low-density amorphous InGaZnO4 (4.75 g/cm³), O atom (bonded to 3 In and 1 Zn; 3.09 Å from the defect) at an O vacancy holding two H (charge 0; as two H on metals; the missing O was bonded to 1 In, 1 Ga and 1 Zn; nearest metals Ga at 2.0 Å, Zn at 2.2 Å, In at 2.2 Å, Ga at 3.0 Å and Zn at 3.7 Å)
functional: r²SCAN
remark: such values missed their lab check; a learned potential made the glass
¹⁷O quadrupole coupling constant (C_Q): 2.47 MHz
quadrupolar asymmetry parameter ηQ: 0.45

amorphous InGaO_x (In/Ga = 3/1), O atom (bonded to 4 In; 3.56 Å from the defect) at interstitial H (charge -1; as a hydroxyl; nearest metals In at 2.7 Å, In at 2.7 Å, In at 2.7 Å, In at 2.8 Å and In at 2.9 Å)
functional: r²SCAN
remark: such values missed their lab check; a learned potential made the glass; it may ionize in a larger cell; metals trap two of the electrons, and in HSE06 such forms are almost never as stable as charge +1
¹⁷O quadrupole coupling constant (C_Q): -1.44 MHz
quadrupolar asymmetry parameter ηQ: 0.48